DFT results

Q: What does B3LYP-D4/C-PCM with no outer waters give for [RuF3(OH)2(H2O)]2- in aqueous media (octahedral, doublet)?
A: The O-H bond length of the most positive H is 0.972 Å, the zero-point energy is 146.9 kJ/mol and the coordination number of Ru is 6.

Q: What does B3LYP-D4/C-PCM with no outer waters give for [Zn(C3H6NO2)(H2O)4]+ in aqueous media (octahedral, singlet, ligand bound by 1 amine N and 1 carboxyl O; ligand, in any protonation state: L-alaninate)?
A: The O-H bond length of the most positive H is 0.971 Å, the zero-point energy is 511.7 kJ/mol and the coordination number of Zn is 6.